| compound | symmetry | functional | result |
|---|---|---|---|
| Na2Be2PAs | P-6m2 | N12 | elastic stiffness constant C$_{33}$ 63.45 GPa; elastic stiffness constant C$_{44}$ 22.06 GPa; Poisson's ratio (Hill) 0.194; longitudinal wave speed c$_L$ in a polycrystal 6.262 km s⁻¹; transverse sound velocity v$_t$ of the polycrystalline aggregate 3.857 km s⁻¹; θ$_D$^el 489.4 K |
| ZrIr2In | P4/mmm | DFT-HSE06 | elastic stiffness constant C$_{33}$ 360.7 GPa; elastic stiffness constant C$_{44}$ 86.18 GPa; Poisson's ratio (Hill) 0.311; longitudinal wave speed c$_L$ in a polycrystal 4.842 km s⁻¹; transverse sound velocity v$_t$ of the polycrystalline aggregate 2.536 km s⁻¹; θ$_D$^el 328.7 K |
| HgCdSe$_2$ | I$\bar{4}$2d, No. 122 | DFT-r2SCAN | elastic stiffness constant C$_{33}$ 61.78 GPa; elastic stiffness constant C$_{44}$ 21.49 GPa; Poisson's ratio (Hill) 0.371; longitudinal wave speed c$_L$ in a polycrystal 3.241 km s⁻¹; transverse sound velocity v$_t$ of the polycrystalline aggregate 1.467 km s⁻¹; θ$_D$^el 159.7 K |
| GaAu$_2$Ti | P6$_3$/mmc, No. 194 | DFT-PBEsol | elastic stiffness constant C$_{33}$ 238.7 GPa; elastic stiffness constant C$_{44}$ 39.53 GPa; Poisson's ratio (Hill) 0.369; longitudinal wave speed c$_L$ in a polycrystal 4.077 km s⁻¹; transverse sound velocity v$_t$ of the polycrystalline aggregate 1.854 km s⁻¹; θ$_D$^el 241.7 K |
| SnLiAs | P3m1, No. 156 | vdW-DF-C09 | elastic stiffness constant C$_{33}$ 19.78 GPa; elastic stiffness constant C$_{44}$ 11.39 GPa; Poisson's ratio (Hill) 0.257 |
| Al$_4$MgAgLa | P4/mmm, No. 123 | DFT-PBEsol | elastic stiffness constant C$_{33}$ 152.1 GPa; elastic stiffness constant C$_{44}$ 41.15 GPa; Poisson's ratio (Hill) 0.233; longitudinal wave speed c$_L$ in a polycrystal 5.410 km s⁻¹; transverse sound velocity v$_t$ of the polycrystalline aggregate 3.191 km s⁻¹; θ$_D$^el 382.6 K |
| PdMg$_2$H$_4$ | I4/mmm, No. 139 | DFT-PBEsol | elastic stiffness constant C$_{33}$ 188.6 GPa; elastic stiffness constant C$_{44}$ 41.03 GPa; Poisson's ratio (Hill) 0.270; longitudinal wave speed c$_L$ in a polycrystal 5.642 km s⁻¹; transverse sound velocity v$_t$ of the polycrystalline aggregate 3.165 km s⁻¹; θ$_D$^el 505.2 K |
| TiRu5Al4 | P4/mmm | DFT-PBEsol | elastic stiffness constant C$_{33}$ 360.3 GPa; elastic stiffness constant C$_{44}$ 111.5 GPa; Poisson's ratio (Hill) 0.286; longitudinal wave speed c$_L$ in a polycrystal 6.715 km s⁻¹; transverse sound velocity v$_t$ of the polycrystalline aggregate 3.676 km s⁻¹; θ$_D$^el 514.0 K |